PET-OMat-S (machine-learned potential) predicts that a (001) slab of NbGa [I4<sub>1</sub>/amd] (9.8 Å film) has a surface energy of 1.9 J/m2.
DFT-r2SCAN gives a (001) slab of Ti<sub>2</sub>Rh<sub>3</sub> [I4/mmm] (7.5 Å film) a surface energy of 1.8 J/m2.
DFT-HSE06 predicts that a (10-10) slab of Rh<sub>2</sub>Ga<sub>2</sub>Ge [P-3m1] (10.7 Å film) (remark: doubtful: it includes the strain energy of another functional's geometry) has a surface energy of 1.5 J/m2.
r2SCAN+SOC predicts that the (100) surface of LaSnSe [I4/mmm] (6.3 Å film) (remark: doubtful: it includes the strain energy of another functional's geometry) has a surface energy of 0.9 J/m2.
DFT-r2SCAN gives the (110) surface of NbV5W4 [P4/mmm] (8.6 Å film) a surface energy of 2.9 J/m2.
DFT-r2SCAN gives a (11-20) slab of Ta<sub>4</sub>C<sub>2</sub>N [R-3m] (7.8 Å film) a surface energy of 3.3 J/m2.
DFT-r2SCAN gives a (10-10) slab of alpha-uranium trioxide [P-3m1] (13.0 Å film) a surface energy of 0.7 J/m2.
MACE-MPA-0 (machine-learned potential) gives the (100) surface of HfSeTe [F-43m] (9.7 Å film) (remark: doubtful: the cell's symmetry or starting geometry may have kept it from a lower structure) a surface energy of 0.6 J/m2.
DFT-PBEsol predicts that the (11-20) surface of NbRuGe [P-6m2] (10.6 Å film) has a surface energy of 2.5 J/m2.
DFT-r2SCAN gives a (010) slab of Sc<sub>3</sub>As<sub>2</sub> [Pnma] (7.7 Å film) a surface energy of 1.5 J/m2.
DFT-r2SCAN predicts that a (101) slab of AuGaSe<sub>2</sub> [P4<sub>2</sub>/m] (13.2 Å film) has a surface energy of 0.3 J/m2.
DFT-r2SCAN predicts that a (001) slab of CrB-type strontium monogermanide (18.6 Å film) has a surface energy of 0.6 J/m2.
r2SCAN+rVV10 gives a (010) slab of Sr2PbO4-type manganese orthogermanate (9.3 Å film) (remark: not the ground state) a surface energy of 1.4 J/m2.
DFT-HSE06 predicts that the (11-20) surface of InAlAsSb [P3m1] (10.8 Å film) has a surface energy of 0.4 J/m2.
WC gives a (11-20) slab of Ti<sub>3</sub>VC<sub>2</sub>P<sub>2</sub> [P3m1] (7.8 Å film) (remark: doubtful: it includes the strain energy of another functional's geometry) a surface energy of 2.7 J/m2.
DFT-PBEsol predicts that a (100) slab of BaAlSiF [P4/nmm] (16.8 Å film) has a surface energy of 0.7 J/m2.
DFT-HSE06 predicts that a (311) slab of β-tungsten (4.4 Å film) (remark: doubtful: it includes the strain energy of another functional's geometry) has a surface energy of 3.8 J/m2. In experiments on W (Im-3m), the mean surface energy is 2.9 J/m² (crystal-vapour).
DFT-r2SCAN predicts that a (11-20) slab of SmPdP [P6<sub>3</sub>/mmc] (4.1 Å film) has a surface energy of 1.3 J/m2.
PET-OMAD-S (machine-learned potential) gives a (001) slab of TiW<sub>2</sub> [I4/mmm] (14.2 Å film) a surface energy of 4.5 J/m2.
DFT-r2SCAN gives a (11-20) slab of Sn<sub>2</sub>AsTe [R3m] (4.1 Å film) a surface energy of 0.3 J/m2.
DFT-HSE06 predicts that a (110) slab of Ba<sub>5</sub>AgZn<sub>4</sub> [P4/mmm] (5.7 Å film) (remark: doubtful: it includes the strain energy of another functional's geometry) has a surface energy of 0.4 J/m2.
DFT-r2SCAN predicts that a (110) slab of IrRhCoAl<sub>3</sub> [P4mm] (6.2 Å film) has a surface energy of 2.2 J/m2.
DFT-PBEsol predicts that a (311) slab of RhSn<sub>2</sub> [Fm-3m] (11.4 Å film) has a surface energy of 1.2 J/m2.
HSE12 gives a (100) slab of CdZn<sub>4</sub>SSe<sub>4</sub> [I-4m2] (6.0 Å film) (remark: doubtful: it includes the strain energy of another functional's geometry) a surface energy of 0.4 J/m2.